Simulation summary

PBEsol predicts that the MoWGe2Si2(110) surface (space group P4/mmm, #123) (film 4.6 angstroms in thickness) has an E_surf of 2.15 J/m^2.
PBEsol predicts that a neutral Ga-on-Cr antisite in Zn2Cr3GaSe8 (space group R-3m) (28-atom cell, from the pure elements) (remark: not the ground state) has an E_form of 0.06 eV.